additional B atom in a-Ti₄₂Si₈N₅₀, averaged over supercells, no ZPE correction / PBEsol on rescaled r²SCAN geometries (remark: not checked against measurements; a cell of the glass isn't fully settled; the settled glass's own saddles weren't calculated, which makes the barrier unsure; an unconverged hop may be higher; for H in metallic glasses such barriers are mostly above the measured ones; a learned potential made the glass) / activation energy for B permeation per atom, with respect to α-rhombohedral B: 1.89 eV
all-amorphous ZrO₂-on-Al₂O₃ stack, O atom (bonded to 3 Zr at 1.98 to 2.24 Å; 0.8 Å from the defect's centre; 1.5 Å into the amorphous ZrO2 from the interface) at an O vacancy (charge +2; 1.9 Å into the amorphous ZrO2 from the interface) in a stack / r²SCAN ΔSCF on HSE06 geometries (remark: atoms' shifts narrowly missed their lab check; one small model of the interface; includes a wider rearrangement of the stack; atoms move off their sites; the defect has rebonded away from its first site) / change in the same atom's O 1s binding energy on introducing the defect: 0.77 eV
the gas-phase dissociative ionization e⁻ + InF3(NHMe2) → InF2(NHMe2)⁺ + F + 2 e⁻ / CCSD(T)//ωB97X-D3(BJ) (remark: not checked against measurements) / thermochemical threshold at 0 K: 12.13 eV
a single Cr adatom at an A step (with a square microfacet) of Ni(111) / r²SCAN+rVV10 (remark: this method missed its lab check on barriers) / activation energy for adatom hopping on the upper terrace: 0.049 eV / step-edge diffusion barrier (hopping along the step's foot): 0.240 eV / Ea for step descent by hopping (initial state at the upper step edge): 0.540 eV / Ehrlich–Schwoebel barrier for hopping (step-descent saddle energy minus terrace saddle energy): 0.566 eV / step-down diffusion barrier via atomic exchange, relative to the upper-edge site: 0.740 eV / additional step-edge barrier for exchange descent, taken as descent saddle energy minus terrace saddle energy: 0.766 eV
rhombohedral BaTiO₃, Ce_Ti defect, using elemental reference phases for the atomic chemical potentials / rev-vdW-DF2 with HSE06 band edges (remark: not checked against measurements) / formation energy (EF = Eg/2): 0.66 eV / stable charge state q at midgap EF: 0.00 e
InMe3 adsorbed on fluorinated α-Al2O3(0001), with 5.1 terminal F and 5.1 bridging F per nm², coverage 0.73 per nm², intact / r²SCAN+rVV10 (remark: partly dissociated, with a bond stretched by over 18%; at best metastable, as a reacted form is lower in r2SCAN+rVV10; a bond of the surface opens) / shortest adsorbate–surface In–F distance: 2.36 angstrom / shortest adsorbate–surface C–Al distance: 2.02 angstrom / largest change in In-C bond length on adsorption: 0.485 angstrom
second transition state in the aqueous oxidation of the Ge-Si bond of Ge(OH)3-SiH3 (a cluster model of SiGe) by H2O2 with HCl, 3 further explicit waters, etchant at 1 mol/L, its parts already together, multistep oxidation; at this point: Si-O forms and 2 H transfers / B3LYP-D4/C-PCM / Ge–Si distance to the leaving group: 4.572 angstrom / abs(ν_imag): 495 cm-1
cyclic adsorbate cyclo[CCCH₂CH₂CCH(O)CH₂CH₂] on an Ir(100) slab / r²SCAN+rVV10//rev-vdW-DF2 (remark: the same calculation in rev-vdW-DF2 missed its lab check) / formation energy relative to H₂O(g), CH₄(g) and H₂(g): 6.64 eV